Simulation summary

Q: What does r2SCAN meta-GGA give for Ba₃Pt₃AlZn₂In₃ (Cm, No. 8)?
A: The mean distance from Zn to its 6 nearest neighbours is 2.729 Å and the mean distance from Al to its 6 nearest neighbours is 2.708 Å.

Task: estimate the HSE06 hybrid DFT result for Mg3ZnHg2O6 (Pm).
Answer: mean distance from Zn to its 6 nearest neighbours 2.144 Å and mean distance from Mg to its 6 nearest neighbours 2.123 Å